DFT results

| Compound | System | Method | Remark | Lowest eigenvalue of the elastic dipole tensor in charge state +1, with the Fermi level at the VBM (positive for lattice expansion) [eV] | Middle principal elastic dipole moment at charge +1, Fermi level at VBM (sign convention: positive expands the crystal) [eV] | Maximum eigenvalue of the elastic dipole tensor Pij for q = +1 and EF = E_VBM (positive = expansive) [eV] |
|---|---|---|---|---|---|---|
| 4H-CSi | C interstitial, most favourable atomic arrangement for each defect charge | DFT-HSE06 | not checked against measurements | 7.5 | 17.0 | 26.7 |